Calculated properties

[r2SCAN+rVV10, for the best-conducting or the mean polarisation] Na3Li2Bi4 (I4/mmm): energy of the first plasmon for the polarisation of highest conductivity or averaged over polarisations = 5.34 eV
[PBEsol, for the best-conducting or the mean polarisation] Ag9Cu8Ga21O36 (P-3m1), wavelength: 950, thickness: 10: energy of the first plasmon for the polarisation of highest conductivity or averaged over polarisations = 1.50 eV
[PBEsol, for the best-conducting or the mean polarisation] PbNb2CCl2 (P-3m1), wavelength: 633, thickness: 10: energy of the first plasmon for the polarisation of highest conductivity or averaged over polarisations = 8.24 eV
[r2SCAN+rVV10, for the best-conducting or the mean polarisation] CsAgCl3 (I4/mmm) (remark: above a zero of ε1 at 0.37 eV that is too damped to count): energy of the first plasmon for the polarisation of highest conductivity or averaged over polarisations = 2.17 eV
[r2SCAN+rVV10, for the best-conducting or the mean polarisation] Ni2AsPo2 (P6_3/mmc): energy of the first plasmon for the polarisation of highest conductivity or averaged over polarisations = 18.33 eV
[r2SCAN, for the best-conducting or the mean polarisation] Ca2Pd4As3 (I-4m2): energy of the first plasmon for the polarisation of highest conductivity or averaged over polarisations = 14.08 eV
[r2SCAN+rVV10, for the best-conducting or the mean polarisation] PbBi2Te2 (R-3m) (remark: above a zero of ε1 at 5.71 eV that is too damped to count): energy of the first plasmon for the polarisation of highest conductivity or averaged over polarisations = 15.94 eV
[r2SCAN, for the best-conducting or the mean polarisation] CaAu (Cmcm) (remark: above a zero of ε1 at 2.38 eV that is too damped to count): energy of the first plasmon for the polarisation of highest conductivity or averaged over polarisations = 8.13 eV